hexagonal NbN (P-6m2), ruthenium diffusing interstitially
functional: PBEsol on r2SCAN geometries
remark: not checked against measurements
barrier to migration parallel to the (001) plane: 1.69 eV
barrier to long-range 3D migration: 2.38 eV
dissolution energy of Ru at the rate-limiting saddle point (reference: bulk ruthenium): 12.18 eV

Ru adatom on the Si-terminated (210) surface of CsCl-type RuSi, bulk-truncated surface, most stable termination
functional: PBEsol
remark: the same calculation in r2SCAN missed its lab check on pure metals' adatoms; a lower path may exist; uses lower magnetic states in which it wasn't relaxed; this ideal face wouldn't be stable in equilibrium
barrier height for migration crosswise to [001]: 3.46 eV
E$_f$ + E$_m$, diffusion ⊥ [001], stoichiometric, 300 °C: 4.51 eV

Al vacancy defect on the CsCl-type NiAl(211) surface terminated by both Al and Ni atoms, ideal bulk termination
functional: RPBE
remark: the same calculation in r2SCAN missed its lab check on pure metals' adatoms; a lower path may exist
barrier height for migration crosswise to [01-1]: 1.72 eV
E$_f$ + E$_m$, diffusion ⊥ [01-1], stoichiometric, 300 °C: 2.23 eV

cubic Ta (Im-3m), tungsten diffusion by exchange with a vacancy, substituting for Ta, as a complex with a vacant Ta site
functional: optB86b-vdW on r2SCAN geometries
remark: not checked against measurements
barrier to long-range 3D migration: 1.48 eV
highest saddle-point energy for solute jumps, relative to the most stable solute–vacancy pair: 1.48 eV
solute–vacancy binding enthalpy at 0 K (positive when the pair is bound): 0.10 eV

cubic TaC (Fm-3m), molybdenum diffusion by exchange with a vacancy, substituting for Ta, as a complex with a vacant Ta site
functional: RPBE on r2SCAN geometries
remark: not checked against measurements; a lower path may be missing; activation energies built on it missed their lab check
barrier to long-range 3D migration: 4.85 eV
highest saddle-point energy for solute jumps, relative to the most stable solute–vacancy pair: 4.45 eV

wurtzite ZnO (P63mc), Ca migration by the vacancy mechanism, path: the lowest for long-range travel within one plane, on Zn's site, paired with a vacancy of Zn, charge -2
functional: r2SCAN
remark: not checked against measurements
migration barrier E$_m$: 1.20 eV

orthorhombic HfO$_2$ (Pca2$_1$), boron diffusing interstitially, path: the lowest for long-range travel along one line, charge +3
functional: PBEsol
remark: not checked against measurements
migration barrier E$_m$: 0.65 eV

cubic TiC (Fm-3m), cobalt diffusion by exchange with a vacancy, substituting for Ti, as a complex with a vacant Ti site
functional: r2SCAN
remark: not checked against measurements; an upper bound; a lower path may be missing; activation energies built on it missed their lab check
barrier to long-range 3D migration: 5.62 eV
highest saddle-point energy for solute jumps, relative to the most stable solute–vacancy pair: 4.33 eV

Ru adatom on the Al-terminated (210) surface of CsCl-type RuAl, bulk-truncated surface, most stable termination
functional: PBEsol
remark: the same calculation in r2SCAN missed its lab check on pure metals' adatoms; its lowest form is Ru on Al's site plus Al adatom; uses lower magnetic states in which it wasn't relaxed
barrier height for migration along the [001] direction: 1.15 eV
activation energy Q for [001] diffusion, formation plus migration, at exact stoichiometry and 300 °C: 2.33 eV
migration energy barrier E$_m$ along [001] with respect to the path's lowest metastable configuration: 0.80 eV

cubic Mo (Im-3m), nickel diffusion by exchange with a vacancy, substituting for Mo, as a complex with a vacant Mo site
functional: RPBE on r2SCAN geometries
remark: not checked against measurements
barrier to long-range 3D migration: 1.08 eV
highest saddle-point energy for solute jumps, relative to the most stable solute–vacancy pair: 0.59 eV
solute–vacancy binding enthalpy at 0 K (positive when the pair is bound): 0.27 eV

hexagonal TaN (P-6m2), silver diffusion by exchange with a vacancy, substituting for Ta, as a complex with a vacant Ta site
functional: PBEsol on r2SCAN geometries
remark: not checked against measurements; activation energies built on it missed their lab check
barrier to migration parallel to the (001) plane: 3.14 eV
E$_m$ (3D), upper bound: 4.44 eV
highest saddle-point energy for solute jumps, relative to the most stable solute–vacancy pair: 1.71 eV

Al3Lu (Pm-3m), Al-Lu divacancy
functional: RPBE
remark: the same calculation in r2SCAN missed its lab check on diffusion in compounds; a lower path may exist
migration barrier E$_m$: 1.65 eV
activation energy for diffusion (formation + migration), stoichiometric crystal at 300 °C: 3.86 eV

hexagonal ZrB$_2$ (P6/mmm), nickel diffusion by exchange with a vacancy, substituting for Zr, as a complex with a vacant Zr site
functional: HSE06 on r2SCAN geometries
remark: not checked against measurements; an upper bound; a lower path may be missing; a hybrid on so coarse a k-mesh is unreliable in a metal; activation energies built on it missed their lab check
barrier to migration parallel to the (001) plane: 4.21 eV

diffusion of the Al self-interstitial in bulk Al3Sc
functional: r2SCAN
remark: this method missed its lab check
migration activation energy: 0.07 eV

Al4Ca (I4/mmm), Ca on Al's site paired with one Al vacancy
functional: r2SCAN
remark: this method missed its lab check on diffusion in compounds
migration barrier perpendicular to the c axis: 1.48 eV
activation enthalpy of diffusion perpendicular to c, ΔH$_f$ + ΔH$_m$, at stoichiometry and 300 °C: 3.60 eV
E$_m$ (⊥ c) from the lowest metastable minimum on the path: 1.32 eV
migration energy along the c axis: 2.37 eV
c-axis diffusion activation energy Q, E$_f$ + E$_m$, stoichiometric composition at 300 °C: 4.49 eV

cubic ZrN (Fm-3m), manganese diffusion by exchange with a vacancy, substituting for N, as a complex with a vacant N site
functional: optB86b-vdW on r2SCAN geometries
remark: not checked against measurements; activation energies built on it missed their lab check
barrier to long-range 3D migration: 2.48 eV
highest saddle-point energy for solute jumps, relative to the most stable solute–vacancy pair: 1.35 eV

cubic Al$_3$Li (Pm-3m), lithium-site vacancy (V$_{Li}$)
functional: PBEsol
remark: the same calculation in r2SCAN missed its lab check on diffusion in compounds; a lower path may exist
migration barrier E$_m$: 1.18 eV
activation energy for diffusion (formation + migration), stoichiometric crystal at 300 °C: 1.84 eV

hexagonal TaSi$_2$ (P6$_2$22), cobalt diffusion by exchange with a vacancy, substituting for Ta, as a complex with a vacant Ta site
functional: r2SCAN
remark: not checked against measurements; an upper bound; a lower path may be missing; activation energies built on it missed their lab check
energy barrier for migration parallel to [001]: 5.35 eV
E$_m$ (3D), upper bound: 5.63 eV
highest saddle-point energy for solute jumps, relative to the most stable solute–vacancy pair: 2.94 eV

diffusion of the Si self-interstitial in bulk NiSi2
functional: PBEsol
remark: the same calculation in r2SCAN missed its lab check; the defect's lowest form includes an antisite, and might come apart
migration activation energy: 0.95 eV

4H-SiC, calcium diffusing interstitially, path: the lowest for long-range travel within one plane, charge +2
functional: PBEsol
remark: not checked against measurements
migration barrier E$_m$: 2.63 eV

hexagonal WC (P-6m2), nickel diffusion by exchange with a vacancy, substituting for W, as a complex with a vacant W site
functional: HSE06 on r2SCAN geometries
remark: not checked against measurements; a hybrid on so coarse a k-mesh is unreliable in a metal; activation energies built on it missed their lab check
barrier to migration parallel to the (001) plane: 3.63 eV

hexagonal Ru (P6$_3$/mmc), Ru di-vacancy
functional: RPBE
remark: the same calculation in r2SCAN missed its lab check on diffusion in compounds, but not in pure metals
migration barrier perpendicular to the c axis: 1.18 eV
activation energy for diffusion perpendicular to the c axis, defect formation energy plus migration barrier: 6.29 eV
migration energy along the c axis: 1.18 eV
diffusion activation energy Q along the c axis, E$_f$ + E$_m$: 6.29 eV

surface Pd vacancy on Pd-terminated Pd$_2$Si(11-20) (Fe$_2$P structure), bulk-truncated surface, most stable termination
functional: PBEsol
remark: the same calculation in r2SCAN missed its lab check on pure metals' adatoms; this ideal face wouldn't be stable in equilibrium; the crystal distorts easily, so it may depend on the cell
barrier height for migration along the [001] direction: 1.39 eV

NbB2 (P6/mmm), Cu migration by the interstitial mechanism
functional: RPBE on r2SCAN geometries
remark: not checked against measurements
barrier to migration parallel to the (001) plane: 2.74 eV
barrier to long-range 3D migration: 2.85 eV
dissolution energy of Cu at the rate-limiting saddle point (reference: bulk copper): 8.79 eV
ΔE (true interstitial − most stable form, on a host atom's site): 2.59 eV
diffusion barrier between interstitial sites, excluding paths that rest on a host atom's site: 0.16 eV